crystal  space group  system  functional  work function [eV]
ordered W0.5Mo2.5Al(100)  P-4m2, #115  Mo2Al-terminated, with Mo beneath  r2SCAN  4.64